C substituting for Si at the coincidence interface of Si-terminated NiSi2(111) with Si-terminated 3C-SiC(111), one solute atom per 1.13 nm², matched at 9:13 surface cells, rotated by 13.9°, SiC strained by 2.9% and 2.9% | RPBE (remark: not checked against measurements; an idealized interface, with no sites tried inside the SiC; the solute relaxes over 1 Å off that site) | segregation energy from its most stable form, off the lattice sites beside an empty Si site, in bulk NiSi2 (negative if bound) (most stable site): -1.76 eV